[r²SCAN] Ti2Ga5 intermetallic (No. 127) (remark: metallic, and in good metals electrons carry most of the heat): bulk/shear modulus ratio = 1.44, longitudinal speed of sound = 5.58 km/s, shear-wave speed cs = 3.35 km/s, Debye sound velocity vD = 3.70 km/s, Debye temperature = 434 K, lower limit of lattice thermal conductivity = 1.1 W/(m·K)
[r2SCAN+U] Ba4CaCu2Fe4F28 (C2): bulk/shear modulus ratio = 2.43, longitudinal speed of sound = 3.91 km/s, shear-wave speed cs = 2.02 km/s, Debye sound velocity vD = 2.26 km/s, Debye temperature = 279 K, lower limit of lattice thermal conductivity = 0.76 W/(m·K)
[r²SCAN] calcium tin oxide CaSn2O5 (No. 63): bulk/shear modulus ratio = 2.93, longitudinal speed of sound = 6.32 km/s, shear-wave speed cs = 3.06 km/s, Debye sound velocity vD = 3.44 km/s, Debye temperature = 422 K, lower limit of lattice thermal conductivity = 1.2 W/(m·K)
[r²SCAN] calcium gold indium silicide Ca2Au3In4Si2 (No. 65) (remark: metallic, and in good metals electrons carry most of the heat): bulk/shear modulus ratio = 2.79, longitudinal speed of sound = 3.73 km/s, shear-wave speed cs = 1.84 km/s, Debye sound velocity vD = 2.06 km/s, Debye temperature = 217 K, lower limit of lattice thermal conductivity = 0.51 W/(m·K)